DFT results

* VMg2O3 (space group P-3m1): r2SCAN+U average volume per atom 9.5 Å^3/atom
* SiAs2O7 (space group P21): r2SCAN meta-GGA average volume per atom 12.2 Å^3/atom